Simulation summary

ScGaAl2N4 (space group Pm) (+1.5% biaxial strain in the (010) plane) was studied in DFT (r2SCAN), where its ε$_{s}$ equals 10.2.
Within TPSS, ScInN$_{2}$ (space group No. 166) is found to have a harmonic average of the effective mass of holes over crystal directions of 0.413 m0.
Within revPBE, Ge2SnN4 (space group R3m) (remark: doubtful: it includes the strain energy of another functional's geometry) is found to have a formation energy per atom of 0.26 eV/atom.
Within DFT (r2SCAN), Hf4CN2 (space group I4/mmm) (on the lattice of Nb4CN2) is found to have a density of states within about 0.2 eV of the Fermi energy of 0.443 states/eV per atom.
Sn$_{2}$F$_{3}$I (space group No. 63) (+1% uniaxial strain parallel to [100]) was studied in DFT (PBEsol), where its harmonic average of the effective mass of holes over crystal directions equals 0.584 m0, its elastic strain energy equals 0.285 meV atom⁻¹ and its uniaxial stress σ (positive in tension) equals 0.645 GPa.
Na$_{3}$Li$_{3}$Sb$_{2}$ (space group No. 156) was studied in DFT (PBEsol), where its calculated minimum direct energy gap equals 0.867 eV.
Within DFT (PBE), CoF$_{3}$ (cobalt trifluoride) (space group No. 167) ([11$\bar{2}$0]–[0001] shear strain: +5.4%) (remark: doubtful) is found to have a density of states within about 0.2 eV of the Fermi energy of 0.869 states/eV per atom.
Within DFT (PBE), YLuAl2O6 (space group I-42m) (at 5 GPa) is found to have a volume per atom of 9.9 Å3/atom.
PtCo$_{3}$Si$_{4}$ (space group No. 146) was studied in MACE-MPA-0 (machine-learned potential), where its arithmetic mean of the Voigt and Reuss shear moduli equals 78.92 GPa, its Young's modulus E in the Hill approximation equals 212.3 GPa, its single-crystal elastic constant C11 equals 337.9 GPa, its single-crystal elastic constant C12 equals 174.8 GPa, its single-crystal elastic constant C13 equals 166.8 GPa and its single-crystal elastic constant C33 equals 368.5 GPa.
La$_{4}$Ni$_{3}$O$_{8}$ (La438) (space group No. 139) (+1% biaxial strain parallel to (100)) was studied in DFT (PBE) (remark: doubtful), where its magnetic moment per atom equals 0.13 μB/atom.
Within DFT (PBE), cubic perovskite cesium calcium fluoride (remark: without LO-TO splitting) is found to have an ω$_{max}$(Γ) of 325 cm^-1.
Within DFT (r2SCAN), Ti$_{2}$ZrNbGe$_{2}$Si$_{6}$ (space group No. 21) is found to have a calculated energy gap of 0.00 eV.
hcp copper (+2% biaxial strain parallel to (0001)) was studied in PET-OMAD-S (machine-learned potential) (remark: without LO-TO splitting), where its ω$_{max}$(Γ) equals 253 cm^-1.
Tl$_{4}$AgAlH$_{8}$ (space group No. 65) was studied in DFT (PBE), where its density ρ equals 6.189 g/cc, its average nearest-neighbor distance equals 1.991 Å, its a-axis lattice constant equals 7.973 Å, its lattice parameter b equals 8.282 Å, its unit-cell parameter c equals 7.805 Å and its average nearest-neighbor distance at the 4-coordinate Al site equals 1.709 Å.
GeZnO$_{2}$ (space group No. 115) (keeping the CdZnO$_{2}$ lattice) was studied in DFT (LDA) (remark: doubtful), where its density of states within about 0.2 eV of the Fermi energy equals 0.021 states/eV per atom.
Ga$_{2}$AlN$_{3}$ (space group No. 164) (at 8 GPa) was studied in DFT (LDA), where its m$_{e}$* equals 0.29 m0.
A two-dimensional crystal of MoSeTe (uniaxial strain ε$_{xx}$ = +1.5%, x ∥ shortest lattice vector) was studied in DFT (PBE), where its elastic strain energy equals 1.896 meV atom⁻¹ and its σ$_{2D}$ (uniaxial, tensile positive) equals 1.269 N/m.
Within DFT (PBE), CuCdSn$_{2}$O$_{4}$ (space group No. 38) is found to have a density ρ of 6.185 g/cc, an average nearest-neighbor distance of 2.102 Å, an a-axis lattice constant of 3.196 Å, a lattice parameter b of 9.323 Å, a unit-cell parameter c of 8.602 Å and an average nearest-neighbor distance at the 4-coordinate Cu site of 2.054 Å.
InGaSe2 (space group R3m) (+3% biaxial strain in the (0001) plane, other dimensions held) was studied in PET-OMat-S+D3(BJ) (machine-learned potential), where its elastic strain energy equals 13.79 meV atom⁻¹ and its half-trace of the in-plane stress tensor (compression negative) equals 2.573 GPa.
Within DFT (PBE), Ti$_{2}$CN (space group No. 166) is found to have a density of states within about 0.2 eV of the Fermi energy of 0.346 states/eV per atom.
Within PET-MAD-S 1.6 (machine-learned potential), marcasite iron disulfide (space group No. 58) (under biaxial strain of +2% in the (001) plane, other dimensions fixed) is found to have an elastic strain energy of 12.36 meV atom⁻¹ and a half-trace of the in-plane stress tensor (compression negative) of 7.015 GPa.
ZnHgS$_{2}$ (space group No. 156) (keeping the CdHgS$_{2}$ lattice) was studied in optB88-vdW, where its calculated minimum direct energy gap equals 0.158 eV.
A two-dimensional crystal of B$_{2}$PN (both in-plane lattice constants changed by +3%) was studied in HSE03, where its EA equals 3.01 eV.
PbSi$_{7}$ (space group No. 8) was studied in GFN1-xTB (tight binding), where its volume per atom equals 24.1 Å3/atom.
Within DFT (PBEsol), Sr$_{2}$ZrRuO$_{6}$ (space group No. 12) (uniaxially strained by +1.5% along [100], zero transverse strain) is found to have a magnetic moment per atom of 0.20 μB/atom.
Within DFT (PBE), Zr$_{3}$Si$_{3}$P$_{8}$ (space group No. 174) is found to have a density of states within about 0.4 eV of the Fermi energy of 0.350 states/eV per atom.
Within LDA (VWN), Nb$_{2}$VCN$_{2}$ (space group No. 107) is found to have a density of states within about 0.2 eV of the Fermi energy of 0.750 states/eV per atom and a largest on-site spin moment of 0.000 μ_B.
Within SevenNet-0 (machine-learned potential), Cd2Be2ZnTe5 (space group R3m) is found to have a lowest zone-center optical phonon frequency (negative if imaginary) of 22.08 cm^-1.
Within PET-OMat-S (machine-learned potential), La2Mn3AuSi4 (space group P-4m2) (+0.5% biaxial strain in the (001) plane) is found to have a volume per atom of 17.9 Å3/atom.
Within SevenNet-0 (machine-learned potential), Co$_{10}$Pd$_{5}$Ni (space group No. 6) is found to have a volume per atom of 12.5 Å3/atom.
Mn3FePd3Ni (space group Imm2) (+3% uniaxial strain along [100]) was studied in DFT (PBEsol) (remark: not the ground state), where its distance from Mn to its farthest first-shell neighbor equals 2.824 Å and its mean transverse strain ε$_{trans}$ equals -0.968 %.
BaSrTi$_{2}$O$_{6}$ (BST50) (space group No. 160) (-1% biaxial strain parallel to (0001)) was studied in PET-OMAD-S (machine-learned potential), where its elastic strain energy equals 2.720 meV atom⁻¹ and its half-trace of the in-plane stress tensor (compression negative) equals -3.560 GPa.